Simulation summary

We ran DD-PBE0 on an O vacancy holding one H in amorphous In-Ga oxide (In:Ga = 1:5) (remark: a learned potential made the glass; not checked against measurements) and found that its std. dev. of the lowest single-hop energy barrier over sites, H migration among metal sites, charge state +1 is 0.58 eV and its site-to-site standard deviation of the minimum single-hop barrier from metal-bound H to a hydroxyl, q = +1 is 0.27 eV.

We ran HSE06 on O-vacancy defect in a-In-Ga-Zn-O of metal composition In:Ga:Zn = 10:1:1 (atomic) (remark: a learned potential made the glass; not checked against measurements) and found that its σ of the lowest one-hop vacancy barrier over sites, charge +2 is 0.26 eV.

We ran HSE06 (relaxed in HSE06) on an O vacancy holding two H in amorphous In-Ga oxide (In:Ga = 1:1) (remark: a learned potential made the glass; not checked against measurements; a larger cell would probably lower r2SCAN's barrier at some sites) and found that its std. dev. over sites of the lowest activation energy E_a for forming H2 from two metal–hydrogen bonds in one step (charge 0) is 0.16 eV.

When H_i in a-In-Ga-Zn-O (In:Ga:Zn = 3:2:1) is calculated with r²SCAN (remark: a learned potential made the glass; not checked against measurements), the σ over sites of the lowest single-hop barrier, proton hopping to another O, charge +1 is 0.27 eV.

When H_i in a-In-Ga-Zn-O (In:Ga:Zn = 1:4:1) is calculated with HSE06 (remark: a learned potential made the glass; not checked against measurements), the σ over sites of the lowest single-hop barrier, proton hopping to another O, charge +1 is 0.25 eV.

When an O vacancy in amorphous In-Ga-Zn oxide (In:Ga:Zn = 1:1:4) is calculated with HSE06 (relaxed in HSE06) (remark: a learned potential made the glass; not checked against measurements), the σ of the lowest one-hop vacancy barrier over sites, charge +2 is 0.32 eV.

We ran HISS on an O vacancy holding two H in amorphous In-Ga-Zn oxide (In:Ga:Zn = 1:2:1) (remark: a learned potential made the glass; not checked against measurements) and found that its standard deviation across sites of the minimum single-step activation energy for 2 M–H → M–H + OH (M = metal, q = 0) is 0.28 eV and its std. dev. of the lowest single-hop energy barrier over sites, H migration among metal sites, charge state 0 is 0.44 eV.

We ran HSE06 (relaxed in HSE06) on H interstitial defect in a low-density amorphous InGaZnO4 network (5.53 g cm⁻³) (remark: a learned potential made the glass; not checked against measurements) and found that its σ over sites of the lowest single-hop barrier, proton hopping to another O, charge +1 is 0.30 eV.

When V_O in a-In-Zn-O (In:Zn = 2:1) is calculated with HSE06 (remark: a learned potential made the glass; not checked against measurements), the σ of the lowest one-hop vacancy barrier over sites, charge +2 is 0.26 eV.

We ran HISS on an O vacancy with two H inside, in amorphous InZnO (cation ratio In:Zn = 1:5) (remark: a learned potential made the glass; not checked against measurements; in r2SCAN it would probably ionise first at some sites) and found that its std. dev. of the lowest single-hop energy barrier over sites, H migration among metal sites, charge state 0 is 0.24 eV.

When oxygen vacancy point defect in non-crystalline Ga2O3 is calculated with DD-PBE0 (remark: a learned potential made the glass; not checked against measurements; in r2SCAN it would probably ionise first at most sites; a larger cell would probably lower r2SCAN's barrier at most sites), the σ of the lowest one-hop vacancy barrier over sites, charge 0 is 0.68 eV.

When one H substituting for O in amorphous In-Ga-Zn oxide (In:Ga:Zn = 5:1:3) is calculated with DD-PBE0 (remark: a learned potential made the glass; not checked against measurements; in r2SCAN it would probably ionise first at some sites), the std. dev. of the lowest single-hop energy barrier over sites, H migration among metal sites, charge state +1 is 0.82 eV and the site-to-site standard deviation of the minimum single-hop barrier from metal-bound H to a hydroxyl, q = +1 is 0.29 eV.

We ran DD-PBE0 on H_i in a-In-Ga-Zn-O (In:Ga:Zn = 2:2:1) (remark: a learned potential made the glass; not checked against measurements; in r2SCAN it would probably ionise first at some sites) and found that its std. dev. of the lowest single-hop energy barrier over sites, H migration among metal sites, charge state -1 is 0.30 eV.

When H interstitial in amorphous In-Zn-O (In:Zn = 1:3) is calculated with HSE06 (relaxed in HSE06) (remark: a learned potential made the glass; not checked against measurements), the σ over sites of the lowest single-hop barrier, proton hopping to another O, charge +1 is 0.24 eV.

We ran HISS on H_i in a-In-Ga-Zn-O (In:Ga:Zn = 1:1:2) (remark: a learned potential made the glass; not checked against measurements; only 11 of 32 sites gave a value; in r2SCAN it would probably ionise first at some sites; a larger cell would probably lower r2SCAN's barrier at most sites) and found that its site-to-site standard deviation of the minimum single-hop barrier from metal-bound H to a hydroxyl, q = -1 is 0.36 eV.

When an O vacancy holding one H in amorphous In-Zn oxide (In:Zn = 5:1) is calculated with HSE06 (remark: a learned potential made the glass; not checked against measurements; in r2SCAN it would probably ionise first at some sites), the site-to-site standard deviation of the minimum single-hop barrier from metal-bound H to a hydroxyl, q = +1 is 0.37 eV.

We ran HSE06 (relaxed in HSE06) on O-vacancy defect in a-In-Ga-Zn-O of metal composition In:Ga:Zn = 1:3:6 (atomic) (remark: a learned potential made the glass; not checked against measurements) and found that its σ of the lowest one-hop vacancy barrier over sites, charge +2 is 0.28 eV.

When one H substituting for O in amorphous In-Ga-Zn oxide (In:Ga:Zn = 2:1:1) is calculated with DD-PBE0 (remark: a learned potential made the glass; not checked against measurements), the site-to-site standard deviation of the minimum single-hop barrier from metal-bound H to a hydroxyl, q = +1 is 0.29 eV and the std. dev. of the lowest single-hop energy barrier over sites, H migration among metal sites, charge state +1 is 0.56 eV.

We ran r²SCAN on an O vacancy in amorphous In-Ga oxide (In:Ga = 1:2) (remark: a learned potential made the glass; not checked against measurements) and found that its σ of the lowest one-hop vacancy barrier over sites, charge +2 is 0.43 eV.

We ran DD-PBE0 on H_i in a-In-Ga-Zn-O (In:Ga:Zn = 4:2:3) (remark: a learned potential made the glass; not checked against measurements; only 10 of 24 sites gave a value; a larger cell would probably lower r2SCAN's barrier at most sites) and found that its site-to-site standard deviation of the minimum single-hop barrier from metal-bound H to a hydroxyl, q = -1 is 0.47 eV.

When H_i in a-In-Ga-Zn-O (In:Ga:Zn = 3:1:2) is calculated with r²SCAN (remark: a learned potential made the glass; not checked against measurements; in r2SCAN it would probably ionise first at some sites), the std. dev. of the lowest single-hop energy barrier over sites, H migration among metal sites, charge state -1 is 0.42 eV.

When a single H trapped at an O vacancy in amorphous Ga–Zn–O with an Ga:Zn cation ratio of 1:1 is calculated with HSE06 (remark: a learned potential made the glass; not checked against measurements), the site-to-site standard deviation of the minimum single-hop barrier from metal-bound H to a hydroxyl, q = +1 is 0.27 eV and the std. dev. of the lowest single-hop energy barrier over sites, H migration among metal sites, charge state +1 is 0.82 eV.

When interstitial H in amorphous Ga-Zn oxide (Ga:Zn = 1:2) is calculated with HSE06 (relaxed in HSE06) (remark: a learned potential made the glass; not checked against measurements; in r2SCAN it would probably ionise first at some sites), the std. dev. of the lowest single-hop energy barrier over sites, H migration among metal sites, charge state -1 is 0.33 eV.

We ran HSE06 (relaxed in HSE06) on hydrogen interstitial (H_i) in amorphous In2O3 (remark: a learned potential made the glass; not checked against measurements; in r2SCAN it would probably ionise first at some sites; a larger cell would probably lower r2SCAN's barrier at some sites) and found that its std. dev. of the lowest single-hop energy barrier over sites, H migration among metal sites, charge state -1 is 0.45 eV.

When a V_O+2H complex in a-InGaZnO (In:Ga:Zn = 2:3:1) is calculated with r²SCAN (remark: a learned potential made the glass; not checked against measurements; in r2SCAN it would probably ionise first at some sites), the std. dev. of the lowest single-hop energy barrier over sites, H migration among metal sites, charge state 0 is 0.46 eV.

We ran HISS on a single H trapped at an O vacancy in amorphous In–Zn–O with an In:Zn cation ratio of 1:1 (remark: a learned potential made the glass; not checked against measurements; in r2SCAN it would probably ionise first at some sites) and found that its site-to-site standard deviation of the minimum single-hop barrier from metal-bound H to a hydroxyl, q = +1 is 0.35 eV.

We ran HISS on V_O in a-Ga-Zn-O (Ga:Zn = 5:1) (remark: a learned potential made the glass; not checked against measurements) and found that its σ of the lowest one-hop vacancy barrier over sites, charge +2 is 0.52 eV.